Calculated properties

Crystal; Symmetry; System; Method; Remark; E_form [eV]
ZrCl (zirconium monochloride); -; neutral zirconium vacancy in a sheet, zirconium-rich, 36 atoms/cell; DFT (PBEsol); -; 2.96
Rb₃BiF₆; R3, No. 146; neutral rubidium vacancy (site 2 of 3), 30-site supercell, all Δμ = 0 relative to the elemental phases; GAM; doubtful: it includes the strain energy of another functional's geometry; 4.72
Nb₂WSi₆; C222, No. 21; neutral niobium-on-tungsten antisite, 36-site supercell, all Δμ = 0 relative to the elemental phases; mBEEF; doubtful: it includes the strain energy of another functional's geometry; -0.88
ordered Mg₀.₃₇₅Cd₀.₆₂₅Te; Pm, No. 6; neutral magnesium vacancy (site 2 of 3), 32-site supercell, all Δμ = 0 relative to the elemental phases; DFT (PBEsol); -; 3.51
La₆SiP₂S₃; C2/m, No. 12; neutral phosphorus-on-sulfur antisite (site 1 of 2), 36-site supercell, all Δμ = 0 relative to the elemental phases; DFT (PBEsol); doubtful: it relaxed to a cell whose proportions differ from the given one's by over 8%; 1.43
ordered Mg₀.₂₅Cd₀.₅Hg₀.₂₅S; Pm, No. 6; neutral hydrogen at an interstitial site, 32-site supercell, all Δμ = 0 relative to the elemental phases; MACE-MPA-0 (machine-learned potential); -; 0.54
Hf2Fe7; C2/m; neutral Fe vacancy (site 3 of 3), 36-atom cell, Hf-rich; DFT (PBEsol); -; 1.71
YSc₂N; R3̄m, No. 166; neutral yttrium-on-scandium antisite, 36-site supercell, all Δμ = 0 relative to the elemental phases; DFT (r2SCAN); doubtful: it includes the strain energy of another functional's geometry; 0.42
CrPd14Te; P4/mmm; neutral Cr-on-Pd antisite (site 4 of 5), 32-atom cell, from the pure elements; DFT (PBEsol); -; 0.48
Bi₅SbS₃Te₆; -; neutral sulfur vacancy (site 2 of 3) in a sheet, 30-site supercell, all Δμ = 0 relative to the elemental phases; PET-OMat-S+D3(BJ) (machine-learned potential); -; 1.71
YSc₄In₃N₈; Pm, No. 6; neutral nitrogen vacancy (site 2 of 8), 32-site supercell, all Δμ = 0 relative to the elemental phases; PET-OMat-S (machine-learned potential); -; 2.74
CrPd₅Te; P4/mmm, No. 123; neutral palladium-on-tellurium antisite, 28-site supercell, all Δμ = 0 relative to the elemental phases; MACE-MPA-0 (machine-learned potential); not the ground state; 1.48
Nb₁₂Al₃Sn; Pmmm, No. 47; neutral aluminum-on-niobium antisite (site 2 of 5), 32-site supercell, all Δμ = 0 relative to the elemental phases; DFT (PBEsol); -; -0.24
HgZn5S3Se3; Pm; neutral Hg-on-S antisite (next to 4 Zn), 24-atom cell, from the pure elements; DFT (PBEsol); -; 3.85
Ag₄Cu; I4/mmm, No. 139; neutral silver vacancy (next to 8 Ag and 4 Cu), copper-rich, 25 atoms/cell; SevenNet-l3i5 (machine-learned potential); -; 1.04
Zr₆PtPd; Pm3̄, No. 200; neutral zirconium-on-platinum antisite, 32-site supercell, all Δμ = 0 relative to the elemental phases; hybrid DFT (HSE06); doubtful: it includes the strain energy of another functional's geometry; 3.80
ordered Ga₀.₂Al₀.₈P₀.₂Sb₀.₈; Cm, No. 8; neutral aluminum vacancy (next to 4 Sb), 30-site supercell, all Δμ = 0 relative to the elemental phases; hybrid DFT (HSE06); doubtful: it includes the strain energy of another functional's geometry; 3.37
Sn2Ge5Si5; P-4m2; neutral Ge-on-Si antisite (next to 4 Sn), 48-atom cell, from the pure elements; hybrid DFT (HSE06); doubtful: it includes the strain energy of another functional's geometry; -0.14
Ba₂SrB₂O₆; C2/m, No. 12; neutral barium vacancy, 33-site supercell, all Δμ = 0 relative to the elemental phases; DFT (r2SCAN); -; 8.49
SrY3In4; P4/mmm; neutral In vacancy, 32-atom cell, from the pure elements; DFT (r2SCAN); doubtful; 1.40
Ga₃Al₄P₆As; R3m, No. 160; neutral aluminum-on-gallium antisite (next to 1 As and 3 P), 42-site supercell, all Δμ = 0 relative to the elemental phases; TPSS; doubtful: it includes the strain energy of another functional's geometry; -0.42
BaCdOPo; P6₃mc, No. 186; neutral oxygen vacancy, 32-site supercell, all Δμ = 0 relative to the elemental phases; WC; doubtful: it includes the strain energy of another functional's geometry; 3.92
ScV₂Ga₄; I4/mmm, No. 139; neutral gallium vacancy, 28-site supercell, all Δμ = 0 relative to the elemental phases; DFT (PBEsol); -; 2.53
Au₇Sb₃; P1̄, No. 2; neutral antimony vacancy (8-fold site), gold-rich, 30 atoms/cell; SevenNet-l3i5 (machine-learned potential); -; 0.71